First-principles data

Crystal & Space group & System & Method & Result \\
\hline
rhombohedral LaNdH$_6$ & R$\bar{3}$m & uniaxial strain ∥ [11$\bar{2}$0]: -1% & GGA-PBE & net spin moment 0.39 μ_B/atom \\
ScSbSeTe2 & - & sheet & PET-OMAD-S (machine-learned potential) & min. optical phonon freq. at Γ (imag. as negative) 45.05 cm⁻¹ \\
orthorhombic Mg$_5$ZnO$_6$ & Cmmm & under an applied pressure of 5 GPa & GGA-PBEsol & volume per atom 9.1 Å³/atom \\
B6N5P & Cm & +1.2% biaxial strain in the (001) plane & GGA-PBE & harmonic mean of the directional hole effective masses 0.355 m0; strain energy 4.263 meV/atom; ⟨σ$_∥$⟩ (tension positive) 8.440 GPa \\